Relaxed structures from a DFT study of these cases:
- H2 adsorbed on AlN(0001), with NH2 on three in four of the top Al atoms and NH3 on the rest, carrying the product of Ru(C6H6)(chd) → Ru(C6H6)* + chd
- the reaction Ru(C6H6)* + H2 → Ru(C6H6)(H2) (which leaves the surface, with the co-reactant's H-H bond parted) on AlN(0001), with NH2 on three in four of the top Al atoms and NH3 on the rest, carrying the product of Ru(C6H6)(chd) → Ru(C6H6)* + chd
- the reaction Ru(C6H6)* + H2 → RuH(C6H6·H)* on AlN(0001), with NH2 on three in four of the top Al atoms and NH3 on the rest, carrying the product of Ru(C6H6)(chd) → Ru(C6H6)* + chd
- the reaction Ru(C6H6)* + H2 → Ru(H2)* + C6H6 (with the co-reactant's H-H bond parted) on AlN(0001), with NH2 on three in four of the top Al atoms and NH3 on the rest, carrying the product of Ru(C6H6)(chd) → Ru(C6H6)* + chd

They can include metastable forms and reference structures, such as a clean host or a free molecule. Learned potentials proposed many of the starting structures, and made any amorphous part.

A slab (Al48C6H42N60Ru, net moment 2 μB), relaxed in r2SCAN+rVV10 with the first 57 atoms held:
157
Lattice="10.7517 0 0 -5.3759 9.3113 0 0 0 30" pbc="T T F"
H 1.787 0.009 6
H -0.886 1.552 6
H 1.786 3.095 6
H 7.163 3.113 6
H 4.49 4.656 6
H 1.787 6.216 6
H 7.163 6.199 6
H -0.885 7.759 6
H 1.787 9.303 6
N 7.169 0.002 7.022
N 4.48 1.552 7.023
N 9.854 1.552 7.022
N 1.793 3.106 7.022
N 7.169 3.103 7.022
N -0.896 4.656 7.023
N 4.478 4.656 7.022
N -3.583 6.209 7.023
N 1.793 6.206 7.022
N -0.897 7.76 7.023
N 4.48 7.759 7.023
N -3.583 9.31 7.023
Al 3.621 0.063 7.587
Al 0.896 1.552 7.617
Al 6.199 1.552 7.587
Al 3.62 3.04 7.587
Al -1.755 3.167 7.587
Al 0.823 4.656 7.587
Al 6.272 4.656 7.617
Al -1.755 6.144 7.587
Al 3.62 6.271 7.587
Al 0.896 7.76 7.617
Al 6.199 7.759 7.587
Al 3.621 9.248 7.587
N 3.584 0 9.482
N 8.96 0 9.482
N 0.896 1.552 9.482
N 6.272 1.552 9.482
N -1.792 3.104 9.482
N 3.584 3.104 9.482
N 0.896 4.656 9.482
N 6.272 4.656 9.482
N -1.792 6.208 9.482
N 3.584 6.208 9.482
N -4.48 7.759 9.482
N 0.896 7.759 9.482
Al 1.792 0 10.07
Al 7.168 0 10.07
Al -0.896 1.552 10.07
Al 4.48 1.552 10.07
Al 1.792 3.104 10.07
Al 7.168 3.104 10.07
Al -0.896 4.656 10.07
Al 4.48 4.656 10.07
Al -3.584 6.208 10.07
Al 1.792 6.208 10.07
Al -0.896 7.759 10.07
Al 4.48 7.759 10.07
N 1.791 0.006 11.947
N -0.89 1.551 11.948
N 7.163 3.108 11.949
N 7.164 6.204 11.948
N -0.89 7.759 11.947
N 1.79 9.307 11.95
N 4.479 1.554 11.957
N 1.79 3.103 11.953
N -0.895 4.657 11.954
N 4.482 4.655 11.953
N 1.792 6.211 11.954
N 4.48 7.758 11.957
Al 8.959 0.004 12.56
Al 0.898 1.554 12.582
Al 6.276 1.552 12.558
Al 3.58 3.108 12.571
Al 8.957 3.1 12.555
Al 0.9 4.657 12.568
Al 6.27 4.657 12.584
Al -1.796 6.213 12.558
Al 3.584 6.203 12.571
Al -4.473 7.762 12.559
Al 0.896 7.758 12.58
Al -1.793 9.305 12.559
N 8.959 0.004 14.44
N 6.275 1.547 14.441
N 8.955 3.1 14.429
N -1.797 6.215 14.435
N -4.47 7.766 14.437
N -1.79 9.302 14.436
N 0.899 1.555 14.462
N 3.578 3.103 14.458
N 0.894 4.663 14.453
N 6.268 4.657 14.463
N 3.59 6.205 14.46
N 0.898 7.759 14.461
Al 4.484 1.542 14.985
Al -0.908 4.656 14.978
Al 4.489 7.766 14.986
Al 1.799 0.008 15.069
Al 7.162 0.005 15.059
Al -0.897 1.558 15.071
Al 1.78 3.108 15.089
Al 7.171 3.103 15.075
Al 4.483 4.647 15.093
Al 1.796 6.211 15.082
Al 7.165 6.209 15.068
Al -0.89 7.757 15.075
N 1.88 0.109 16.927
N -0.849 1.502 16.928
N 4.423 1.526 16.913
N 1.641 3.184 16.932
N 7.206 3.164 16.921
N 4.511 4.535 16.942
N -1.006 4.669 16.913
N 7.073 6.242 16.929
N 1.893 6.301 16.922
N -0.869 7.669 16.927
N 4.639 7.804 16.927
N 1.958 9.235 16.941
H 2.051 8.207 17.038
H 8.275 0.279 17.106
H 3.528 1.064 17.18
H -0.056 2.073 17.225
H 4.449 2.495 17.246
H 6.312 3.546 17.231
H -1.895 4.198 17.182
H -0.992 5.652 17.232
H 5.508 7.277 17.172
H 4.72 8.789 17.228
H 1.078 0.591 17.318
H -0.217 4.148 17.301
H 7.065 5.304 17.319
H 5.189 1.034 17.402
H 9.121 1.885 17.447
H 7.265 2.282 17.427
H 1.754 4.098 17.351
H 3.665 4.265 17.423
H 2.645 5.829 17.401
H -2.87 6.674 17.364
H 3.838 7.391 17.399
H -0.03 8.001 17.405
H -1.601 8.189 17.396
H -3.485 8.533 17.416
H 5.02 5.197 17.513
H 2.019 2.481 17.551
H 1.11 6.4 17.553
Ru 6.689 0.124 19.044
H 5.823 3.02 19.565
H 8.292 2.723 19.666
C 6.24 2.121 20.007
C 7.643 1.953 20.069
C 5.381 1.11 20.512
H 4.305 1.236 20.467
H 9.271 0.639 20.642
C 8.197 0.775 20.619
C 1.964 9.075 21.125
C 0.556 9.247 21.089
H 2.385 8.165 21.535
H -0.095 8.473 21.473

A slab (Al48C6H44N60Ru, net moment 0.5 μB), relaxed in r2SCAN+rVV10 with the first 57 atoms held:
159
Lattice="10.7517 0 0 -5.3759 9.3113 0 0 0 30" pbc="T T F"
H 1.787 0.009 6
H -0.886 1.552 6
H 1.786 3.095 6
H 7.163 3.113 6
H 4.49 4.656 6
H 1.787 6.216 6
H 7.163 6.199 6
H -0.885 7.759 6
H 1.787 9.303 6
N 7.169 0.002 7.022
N 4.48 1.552 7.023
N 9.854 1.552 7.022
N 1.793 3.106 7.022
N 7.169 3.103 7.022
N -0.896 4.656 7.023
N 4.478 4.656 7.022
N -3.583 6.209 7.023
N 1.793 6.206 7.022
N -0.897 7.76 7.023
N 4.48 7.759 7.023
N -3.583 9.31 7.023
Al 3.621 0.063 7.587
Al 0.896 1.552 7.617
Al 6.199 1.552 7.587
Al 3.62 3.04 7.587
Al -1.755 3.167 7.587
Al 0.823 4.656 7.587
Al 6.272 4.656 7.617
Al -1.755 6.144 7.587
Al 3.62 6.271 7.587
Al 0.896 7.76 7.617
Al 6.199 7.759 7.587
Al 3.621 9.248 7.587
N 3.584 0 9.482
N 8.96 0 9.482
N 0.896 1.552 9.482
N 6.272 1.552 9.482
N -1.792 3.104 9.482
N 3.584 3.104 9.482
N 0.896 4.656 9.482
N 6.272 4.656 9.482
N -1.792 6.208 9.482
N 3.584 6.208 9.482
N -4.48 7.759 9.482
N 0.896 7.759 9.482
Al 1.792 0 10.07
Al 7.168 0 10.07
Al -0.896 1.552 10.07
Al 4.48 1.552 10.07
Al 1.792 3.104 10.07
Al 7.168 3.104 10.07
Al -0.896 4.656 10.07
Al 4.48 4.656 10.07
Al -3.584 6.208 10.07
Al 1.792 6.208 10.07
Al -0.896 7.759 10.07
Al 4.48 7.759 10.07
N 1.791 0.005 11.955
N -0.894 1.552 11.96
N 4.48 1.554 11.963
N 1.787 3.097 11.952
N 7.167 3.109 11.961
N -0.899 4.656 11.971
N 4.487 4.654 11.954
N 1.792 6.21 11.953
N 7.169 6.203 11.96
N -0.891 7.758 11.955
N 4.48 7.76 11.965
N 1.788 9.31 11.959
Al 8.955 0.005 12.558
Al 0.894 1.551 12.578
Al 6.275 1.558 12.562
Al 3.577 3.11 12.554
Al 8.955 3.096 12.566
Al 0.904 4.653 12.551
Al 6.272 4.656 12.583
Al -1.793 6.217 12.565
Al 3.585 6.199 12.552
Al -4.471 7.759 12.552
Al 0.897 7.757 12.566
Al -1.793 9.308 12.552
N 3.567 3.111 14.436
N 0.903 4.657 14.433
N 3.591 6.197 14.438
N -4.47 7.759 14.437
N -1.789 9.306 14.437
N 0.89 1.546 14.463
N 6.272 1.561 14.454
N 8.96 3.097 14.464
N 6.272 4.661 14.47
N -1.785 6.225 14.469
N 0.898 7.754 14.45
N 3.572 9.308 14.452
Al -0.889 4.656 14.95
Al 4.472 1.561 14.966
Al 4.483 7.751 14.951
Al 1.773 9.304 15.047
Al 1.793 0 15.055
Al 9.853 1.538 15.09
Al 1.777 3.103 15.072
Al 7.173 3.116 15.096
Al 4.479 4.644 15.074
Al -3.586 6.214 15.075
Al 1.803 6.207 15.054
Al -0.873 7.783 15.065
N 1.846 0.057 16.92
N 7.162 0.107 16.936
N 4.339 1.593 16.874
N 1.6 3.148 16.914
N 7.222 3.171 16.938
N 4.484 4.496 16.923
N -0.806 4.721 16.903
N 1.706 6.21 16.893
N 7.034 6.206 16.943
N 4.561 7.747 16.899
N 9.919 1.419 16.95
N -0.887 7.921 16.971
H 7.151 1.123 17.089
H 3.42 1.19 17.125
H 0.011 5.325 17.149
H 4.412 2.571 17.183
H -0.573 3.791 17.248
H 5.397 7.184 17.161
H -1.718 8.468 17.199
H 4.678 8.727 17.209
H 1.068 0.599 17.279
H -0.098 2.007 17.339
H -1.681 5.03 17.315
H 7.043 5.237 17.265
H 3.724 7.334 17.309
H 2.698 9.135 17.272
H 1.621 4.05 17.368
H 3.59 4.325 17.363
H -1.062 7.019 17.395
H 1.364 7.037 17.409
H -3.625 8.479 17.393
H 5.017 1.005 17.454
H 9.105 1.482 17.542
H 2.034 2.475 17.527
H 8.004 2.972 17.537
H 6.384 3.308 17.486
H 5.02 5.136 17.494
H 2.438 5.808 17.461
H -3.064 6.715 17.522
Ru 0.491 8.713 18.525
H 3.436 3.387 19.599
H 2.878 3.187 20.047
H 7.77 1.023 20.095
H 2.948 7.906 20.115
C 6.966 0.296 20.167
H -1.268 6.976 20.195
C -0.46 7.702 20.221
C 1.907 8.213 20.158
H 3.546 0.084 20.273
C 5.623 0.746 20.261
H 5.4 1.805 20.319
H 1.113 6.189 20.3
C 0.884 7.248 20.259
C -0.789 9.09 20.257

A slab (Al48C6H44N60Ru, net moment 0.5 μB), relaxed in r2SCAN+rVV10 with the first 57 atoms held:
159
Lattice="10.7517 0 0 -5.3759 9.3113 0 0 0 30" pbc="T T F"
H 1.787 0.009 6
H -0.886 1.552 6
H 1.786 3.095 6
H 7.163 3.113 6
H 4.49 4.656 6
H 1.787 6.216 6
H 7.163 6.199 6
H -0.885 7.759 6
H 1.787 9.303 6
N 7.169 0.002 7.022
N 4.48 1.552 7.023
N 9.854 1.552 7.022
N 1.793 3.106 7.022
N 7.169 3.103 7.022
N -0.896 4.656 7.023
N 4.478 4.656 7.022
N -3.583 6.209 7.023
N 1.793 6.206 7.022
N -0.897 7.76 7.023
N 4.48 7.759 7.023
N -3.583 9.31 7.023
Al 3.621 0.063 7.587
Al 0.896 1.552 7.617
Al 6.199 1.552 7.587
Al 3.62 3.04 7.587
Al -1.755 3.167 7.587
Al 0.823 4.656 7.587
Al 6.272 4.656 7.617
Al -1.755 6.144 7.587
Al 3.62 6.271 7.587
Al 0.896 7.76 7.617
Al 6.199 7.759 7.587
Al 3.621 9.248 7.587
N 3.584 0 9.482
N 8.96 0 9.482
N 0.896 1.552 9.482
N 6.272 1.552 9.482
N -1.792 3.104 9.482
N 3.584 3.104 9.482
N 0.896 4.656 9.482
N 6.272 4.656 9.482
N -1.792 6.208 9.482
N 3.584 6.208 9.482
N -4.48 7.759 9.482
N 0.896 7.759 9.482
Al 1.792 0 10.07
Al 7.168 0 10.07
Al -0.896 1.552 10.07
Al 4.48 1.552 10.07
Al 1.792 3.104 10.07
Al 7.168 3.104 10.07
Al -0.896 4.656 10.07
Al 4.48 4.656 10.07
Al -3.584 6.208 10.07
Al 1.792 6.208 10.07
Al -0.896 7.759 10.07
Al 4.48 7.759 10.07
N 1.789 0.004 11.958
N 7.166 0.003 11.953
N -0.89 1.551 11.957
N 4.48 1.555 11.963
N 1.789 3.099 11.959
N 7.168 3.112 11.959
N -0.899 4.654 11.962
N 4.487 4.652 11.958
N 1.795 6.208 11.951
N 7.161 6.205 11.96
N -0.897 7.756 11.953
N 4.483 7.758 11.963
Al 0.896 7.76 12.548
Al 8.961 0.002 12.551
Al 0.897 1.55 12.585
Al 6.277 1.561 12.555
Al 3.579 3.109 12.564
Al 8.959 3.096 12.565
Al 0.897 4.654 12.55
Al 6.273 4.657 12.592
Al -1.802 6.207 12.559
Al 3.589 6.2 12.556
Al -4.473 7.762 12.57
Al -1.795 9.31 12.553
N 3.593 0 14.438
N 6.278 1.564 14.446
N 0.892 4.662 14.435
N -1.805 6.206 14.45
N 3.589 6.198 14.447
N 0.898 7.761 14.419
N 3.579 9.303 14.437
N 0.897 1.55 14.472
N -1.784 3.091 14.458
N 3.573 3.104 14.456
N 6.272 4.657 14.482
N -4.477 7.772 14.464
Al 4.487 1.552 14.969
Al -0.899 4.66 14.975
Al 1.787 6.218 15.019
Al -0.887 7.754 15.026
Al 4.474 7.752 14.981
Al 1.785 9.307 15.017
Al 1.809 0.009 15.087
Al 9.858 1.532 15.077
Al 1.778 3.113 15.075
Al 7.183 3.112 15.092
Al 4.478 4.642 15.091
Al 7.155 6.217 15.103
N 7.145 0.035 16.887
N 1.947 0.134 16.937
N 9.951 1.369 16.93
N 4.429 1.594 16.922
N 1.618 3.101 16.93
N 7.277 3.247 16.942
N 4.567 4.51 16.944
N -0.878 4.599 16.924
N 1.848 6.178 16.892
N -0.834 7.691 16.876
N 4.49 7.804 16.934
N 6.998 6.249 16.95
H 6.876 0.961 17.206
H 3.478 1.262 17.171
H 4.542 2.588 17.187
H -0.128 3.927 17.176
H -1.797 4.223 17.212
H 2.793 5.921 17.158
H 5.266 7.199 17.244
H 4.709 8.797 17.16
H -0.098 1.97 17.349
H 1.812 2.181 17.315
H 1.291 5.422 17.263
H -1.534 7.094 17.301
H 2.696 9.239 17.272
H 6.411 3.506 17.402
H 5.243 5.143 17.361
H 7.272 5.41 17.447
H -0.687 5.463 17.434
H -0.927 8.558 17.389
H -2.87 8.776 17.448
H 1.096 0.286 17.463
H 5.086 1.034 17.464
H 9.132 1.446 17.513
H 7.765 2.598 17.539
H 2.103 3.761 17.517
H -3.471 7.047 17.499
H 3.636 7.572 17.466
H 3.785 4.436 17.575
Ru 1.038 7.727 18.253
H 0.383 5.262 19.625
H 5.432 0.746 19.717
C 0.31 6.348 19.719
C 0.131 8.969 19.76
C 1.536 7.027 20.13
C 1.439 8.447 20.147
C -0.974 6.894 20.206
C -1.066 8.238 20.228
H 2.442 6.501 20.415
H 2.267 9.085 20.446
H -1.748 6.249 20.613
H -1.92 8.759 20.651
H 0.297 7.771 22.849
H 0.437 7.828 23.577

A slab (Al48C6H42N60Ru, net moment 0.5 μB), relaxed in r2SCAN+rVV10 with the first 57 atoms held:
157
Lattice="10.7517 0 0 -5.3759 9.3113 0 0 0 30" pbc="T T F"
H 1.787 0.009 6
H -0.886 1.552 6
H 1.786 3.095 6
H 7.163 3.113 6
H 4.49 4.656 6
H 1.787 6.216 6
H 7.163 6.199 6
H -0.885 7.759 6
H 1.787 9.303 6
N 7.169 0.002 7.022
N 4.48 1.552 7.023
N 9.854 1.552 7.022
N 1.793 3.106 7.022
N 7.169 3.103 7.022
N -0.896 4.656 7.023
N 4.478 4.656 7.022
N -3.583 6.209 7.023
N 1.793 6.206 7.022
N -0.897 7.76 7.023
N 4.48 7.759 7.023
N -3.583 9.31 7.023
Al 3.621 0.063 7.587
Al 0.896 1.552 7.617
Al 6.199 1.552 7.587
Al 3.62 3.04 7.587
Al -1.755 3.167 7.587
Al 0.823 4.656 7.587
Al 6.272 4.656 7.617
Al -1.755 6.144 7.587
Al 3.62 6.271 7.587
Al 0.896 7.76 7.617
Al 6.199 7.759 7.587
Al 3.621 9.248 7.587
N 3.584 0 9.482
N 8.96 0 9.482
N 0.896 1.552 9.482
N 6.272 1.552 9.482
N -1.792 3.104 9.482
N 3.584 3.104 9.482
N 0.896 4.656 9.482
N 6.272 4.656 9.482
N -1.792 6.208 9.482
N 3.584 6.208 9.482
N -4.48 7.759 9.482
N 0.896 7.759 9.482
Al 1.792 0 10.07
Al 7.168 0 10.07
Al -0.896 1.552 10.07
Al 4.48 1.552 10.07
Al 1.792 3.104 10.07
Al 7.168 3.104 10.07
Al -0.896 4.656 10.07
Al 4.48 4.656 10.07
Al -3.584 6.208 10.07
Al 1.792 6.208 10.07
Al -0.896 7.759 10.07
Al 4.48 7.759 10.07
N 1.791 0.005 11.956
N 7.164 -0.001 11.959
N -0.894 1.552 11.96
N 4.48 1.554 11.962
N 1.787 3.097 11.952
N 7.167 3.109 11.96
N -0.899 4.656 11.971
N 4.487 4.654 11.954
N 1.792 6.21 11.954
N 7.169 6.203 11.959
N -0.891 7.758 11.955
N 4.48 7.761 11.965
Al 8.955 0.005 12.559
Al 0.894 1.552 12.578
Al 6.274 1.558 12.562
Al 3.577 3.11 12.555
Al 8.955 3.096 12.566
Al 0.904 4.653 12.551
Al 6.271 4.656 12.583
Al -1.793 6.217 12.564
Al 3.585 6.199 12.552
Al -4.471 7.759 12.552
Al 0.897 7.757 12.566
Al -1.793 9.308 12.552
N 3.567 3.111 14.436
N 0.903 4.656 14.432
N 3.59 6.198 14.438
N -4.471 7.758 14.438
N 0.898 7.755 14.45
N -1.789 9.306 14.438
N 0.89 1.547 14.463
N 6.272 1.562 14.454
N 8.96 3.097 14.464
N 6.272 4.661 14.47
N -1.784 6.225 14.468
N 3.572 9.308 14.452
Al -0.888 4.656 14.948
Al 4.472 1.56 14.967
Al 4.483 7.752 14.951
Al 1.793 0 15.055
Al 9.853 1.538 15.089
Al 1.778 3.103 15.073
Al 7.173 3.116 15.096
Al 4.479 4.644 15.076
Al -3.585 6.213 15.074
Al 1.802 6.207 15.053
Al -0.873 7.782 15.065
Al 1.773 9.305 15.05
N 1.843 0.057 16.92
N 7.158 0.112 16.937
N 9.915 1.42 16.95
N 4.339 1.586 16.873
N 1.603 3.147 16.916
N 7.213 3.148 16.938
N 4.484 4.498 16.924
N -0.804 4.722 16.901
N 1.701 6.203 16.893
N 7.036 6.203 16.943
N 4.556 7.752 16.901
N -0.885 7.914 16.97
H 7.142 1.13 17.088
H 3.415 1.189 17.12
H 0.02 5.322 17.144
H 4.418 2.56 17.191
H 5.392 7.192 17.167
H -1.715 8.46 17.202
H 4.67 8.734 17.207
H 1.062 0.593 17.281
H -0.101 2.007 17.336
H -0.581 3.793 17.252
H -1.675 5.047 17.311
H 7.033 5.237 17.271
H 3.72 7.341 17.311
H 2.694 9.147 17.279
H 1.62 4.049 17.372
H 3.598 4.304 17.37
H 2.444 5.801 17.448
H -1.058 7.011 17.393
H 1.372 7.033 17.412
H -3.622 8.478 17.391
H 5.008 0.986 17.457
H 9.094 1.508 17.528
H 2.026 2.468 17.531
H 8.003 3.024 17.547
H 6.375 3.322 17.477
H 5.013 5.138 17.499
H -3.066 6.711 17.527
Ru 0.491 8.71 18.526
H 7.334 1.402 20.123
C 1.962 8.535 20.142
H 3.045 8.482 20.073
C 6.716 0.512 20.179
H -0.828 6.588 20.192
C -0.206 7.479 20.213
C 5.306 0.631 20.278
H 4.834 1.606 20.35
H 1.676 6.375 20.316
C 1.202 7.349 20.265
H -1.928 8.813 20.255
C -0.845 8.757 20.253

A slab (Al48C6H42N60Ru, net moment 0.5 μB), relaxed in r2SCAN+rVV10 with the first 57 atoms held:
157
Lattice="10.7517 0 0 -5.3759 9.3113 0 0 0 30" pbc="T T F"
H 1.787 0.009 6
H -0.886 1.552 6
H 1.786 3.095 6
H 7.163 3.113 6
H 4.49 4.656 6
H 1.787 6.216 6
H 7.163 6.199 6
H -0.885 7.759 6
H 1.787 9.303 6
N 7.169 0.002 7.022
N 4.48 1.552 7.023
N 9.854 1.552 7.022
N 1.793 3.106 7.022
N 7.169 3.103 7.022
N -0.896 4.656 7.023
N 4.478 4.656 7.022
N -3.583 6.209 7.023
N 1.793 6.206 7.022
N -0.897 7.76 7.023
N 4.48 7.759 7.023
N -3.583 9.31 7.023
Al 3.621 0.063 7.587
Al 0.896 1.552 7.617
Al 6.199 1.552 7.587
Al 3.62 3.04 7.587
Al -1.755 3.167 7.587
Al 0.823 4.656 7.587
Al 6.272 4.656 7.617
Al -1.755 6.144 7.587
Al 3.62 6.271 7.587
Al 0.896 7.76 7.617
Al 6.199 7.759 7.587
Al 3.621 9.248 7.587
N 3.584 0 9.482
N 8.96 0 9.482
N 0.896 1.552 9.482
N 6.272 1.552 9.482
N -1.792 3.104 9.482
N 3.584 3.104 9.482
N 0.896 4.656 9.482
N 6.272 4.656 9.482
N -1.792 6.208 9.482
N 3.584 6.208 9.482
N -4.48 7.759 9.482
N 0.896 7.759 9.482
Al 1.792 0 10.07
Al 7.168 0 10.07
Al -0.896 1.552 10.07
Al 4.48 1.552 10.07
Al 1.792 3.104 10.07
Al 7.168 3.104 10.07
Al -0.896 4.656 10.07
Al 4.48 4.656 10.07
Al -3.584 6.208 10.07
Al 1.792 6.208 10.07
Al -0.896 7.759 10.07
Al 4.48 7.759 10.07
N 1.79 0.006 11.957
N 7.166 0.002 11.953
N -0.89 1.551 11.957
N 4.48 1.556 11.962
N 1.79 3.1 11.958
N 7.167 3.111 11.96
N -0.899 4.654 11.963
N 4.486 4.651 11.961
N 1.795 6.209 11.954
N 7.161 6.204 11.959
N -0.897 7.757 11.952
N 4.483 7.757 11.963
Al 0.896 7.76 12.549
Al 3.582 0 12.551
Al 8.961 0.002 12.551
Al 0.897 1.553 12.585
Al 6.276 1.559 12.557
Al 3.579 3.108 12.57
Al 8.958 3.096 12.564
Al 0.899 4.654 12.552
Al 6.271 4.656 12.593
Al -1.802 6.207 12.555
Al 3.589 6.199 12.559
Al -4.472 7.763 12.566
N 3.593 0.001 14.436
N 6.278 1.56 14.448
N 0.892 4.664 14.437
N -1.805 6.207 14.446
N 0.893 7.761 14.42
N 3.58 9.304 14.437
N 0.896 1.554 14.472
N -1.787 3.094 14.457
N 3.572 3.1 14.464
N 6.271 4.656 14.482
N 3.592 6.198 14.45
N -4.472 7.772 14.457
Al 4.489 1.551 14.982
Al -0.899 4.662 14.969
Al 1.792 6.218 15.027
Al -0.889 7.756 15.016
Al 4.478 7.754 14.975
Al 1.786 9.301 15.023
Al 1.808 0.012 15.077
Al 9.855 1.536 15.076
Al 1.775 3.114 15.085
Al 7.181 3.109 15.091
Al 4.478 4.64 15.103
Al 7.154 6.217 15.092
N 7.166 0.06 16.896
N 1.901 0.176 16.93
N -0.808 1.404 16.932
N 4.437 1.536 16.936
N 1.597 3.173 16.935
N 7.249 3.252 16.944
N 4.527 4.489 16.95
N -0.908 4.591 16.923
N 6.99 6.228 16.942
N 1.822 6.298 16.874
N -0.916 7.726 16.887
N 4.528 7.802 16.925
H 6.919 1.006 17.166
H 3.468 1.228 17.163
H 4.573 2.509 17.248
H -0.146 3.932 17.17
H -1.826 4.191 17.187
H -1.573 7.021 17.206
H 5.317 7.195 17.207
H 4.733 8.788 17.178
H 1.03 0.494 17.341
H -0.111 2.035 17.317
H 2.685 5.991 17.306
H -1.305 8.578 17.264
H 2.724 9.263 17.266
H 6.361 3.522 17.358
H 1.89 3.999 17.437
H 7.192 5.343 17.393
H 1.111 5.803 17.4
H 3.687 7.531 17.436
H 5.065 0.909 17.465
H 9.128 1.491 17.517
H 1.896 2.366 17.466
H 3.692 4.33 17.493
H 5.111 5.146 17.452
H -0.751 5.437 17.468
H -3.427 6.965 17.541
H -3.151 8.732 17.514
H 7.702 2.611 17.575
Ru 0.848 7.899 18.255
H 3.308 8.552 19.634
H -0.692 5.884 19.71
C 2.402 7.949 19.725
C 0.216 6.49 19.759
C 0.018 7.883 20.146
C 1.202 8.672 20.134
C 1.444 5.815 20.229
C 2.565 6.562 20.209
H 6.582 0.41 20.416
H -0.949 8.285 20.437
H 1.415 4.814 20.649
H 3.511 6.208 20.611

A slab (Al48C6H44N60Ru), relaxed in r2SCAN+rVV10 with the first 57 atoms held:
159
Lattice="10.7517 0 0 -5.3759 9.3113 0 0 0 30" pbc="T T F"
H 1.787 0.009 6
H -0.886 1.552 6
H 1.786 3.095 6
H 7.163 3.113 6
H 4.49 4.656 6
H 1.787 6.216 6
H 7.163 6.199 6
H -0.885 7.759 6
H 1.787 9.303 6
N 7.169 0.002 7.022
N 4.48 1.552 7.023
N 9.854 1.552 7.022
N 1.793 3.106 7.022
N 7.169 3.103 7.022
N -0.896 4.656 7.023
N 4.478 4.656 7.022
N -3.583 6.209 7.023
N 1.793 6.206 7.022
N -0.897 7.76 7.023
N 4.48 7.759 7.023
N -3.583 9.31 7.023
Al 3.621 0.063 7.587
Al 0.896 1.552 7.617
Al 6.199 1.552 7.587
Al 3.62 3.04 7.587
Al -1.755 3.167 7.587
Al 0.823 4.656 7.587
Al 6.272 4.656 7.617
Al -1.755 6.144 7.587
Al 3.62 6.271 7.587
Al 0.896 7.76 7.617
Al 6.199 7.759 7.587
Al 3.621 9.248 7.587
N 3.584 0 9.482
N 8.96 0 9.482
N 0.896 1.552 9.482
N 6.272 1.552 9.482
N -1.792 3.104 9.482
N 3.584 3.104 9.482
N 0.896 4.656 9.482
N 6.272 4.656 9.482
N -1.792 6.208 9.482
N 3.584 6.208 9.482
N -4.48 7.759 9.482
N 0.896 7.759 9.482
Al 1.792 0 10.07
Al 7.168 0 10.07
Al -0.896 1.552 10.07
Al 4.48 1.552 10.07
Al 1.792 3.104 10.07
Al 7.168 3.104 10.07
Al -0.896 4.656 10.07
Al 4.48 4.656 10.07
Al -3.584 6.208 10.07
Al 1.792 6.208 10.07
Al -0.896 7.759 10.07
Al 4.48 7.759 10.07
N 1.789 0.006 11.95
N 7.166 0.001 11.949
N 1.797 6.209 11.946
N -0.896 7.757 11.945
N -0.893 1.551 11.953
N 4.482 1.556 11.955
N 1.788 3.1 11.951
N 7.17 3.11 11.954
N -0.897 4.654 11.956
N 4.486 4.65 11.952
N 7.16 6.205 11.952
N 4.482 7.759 11.957
Al 3.582 0.001 12.55
Al 8.958 0.002 12.563
Al 0.894 1.553 12.588
Al 6.278 1.559 12.564
Al 3.577 3.107 12.57
Al 8.96 3.098 12.572
Al 0.9 4.657 12.558
Al 6.272 4.655 12.592
Al -1.801 6.207 12.557
Al 3.591 6.199 12.563
Al -4.474 7.763 12.569
Al 0.896 7.757 12.556
N 3.59 0.003 14.425
N 6.279 1.562 14.449
N 0.895 4.669 14.437
N -1.807 6.208 14.439
N 3.6 6.194 14.445
N 0.891 7.753 14.422
N 3.574 9.304 14.447
N 0.891 1.553 14.468
N -1.781 3.099 14.46
N 3.568 3.098 14.457
N 6.273 4.654 14.472
N -4.473 7.773 14.454
Al 4.487 1.55 14.982
Al -0.895 4.669 14.981
Al 1.801 6.22 15.048
Al -0.893 7.76 15.02
Al 4.478 7.754 14.991
Al 1.776 9.297 15.044
Al 1.808 0.012 15.08
Al 9.853 1.536 15.094
Al 1.77 3.112 15.086
Al 7.183 3.113 15.101
Al 4.483 4.634 15.098
Al 7.153 6.216 15.091
N 7.06 0.019 16.9
N 1.886 0.192 16.926
N 9.902 1.388 16.94
N 4.428 1.541 16.925
N 1.578 3.188 16.927
N 7.299 3.231 16.943
N 4.536 4.448 16.938
N -0.86 4.667 16.929
N 6.979 6.204 16.935
N 1.944 6.295 16.875
N -0.974 7.729 16.878
N 4.552 7.785 16.933
H 6.942 0.964 17.25
H 3.462 1.231 17.163
H 4.57 2.518 17.224
H -0.114 3.986 17.172
H -1.671 7.047 17.157
H 5.336 7.164 17.201
H 4.767 8.756 17.208
H 1.011 0.547 17.3
H -1.772 4.323 17.258
H 2.8 5.909 17.25
H -1.333 8.591 17.263
H 5.074 0.929 17.434
H -0.267 2.05 17.438
H 1.852 4.044 17.39
H 7.17 5.301 17.359
H -0.622 5.542 17.412
H 3.707 7.5 17.433
H 2.514 9.004 17.386
H 9.079 1.212 17.496
H 1.862 2.403 17.497
H 7.915 2.638 17.476
H 6.448 3.388 17.467
H 3.702 4.263 17.475
H 5.132 5.075 17.463
H 1.196 6.002 17.539
H -3.202 8.755 17.538
H -3.447 6.919 17.567
Ru 0.815 7.778 18.303
H 2.203 8.024 19.096
H -1.535 6.93 19.379
H 4.22 0.114 19.569
C -0.579 7.34 19.713
C -0.331 8.759 19.838
H 0.418 5.451 19.917
C 0.538 6.529 20.053
C 0.459 9.187 21.003
H 2.436 6.691 21.073
H 5.774 0.915 21.315
C 1.376 6.899 21.267
C 1.22 8.327 21.691
H 1.102 6.243 22.109
H 1.772 8.655 22.565
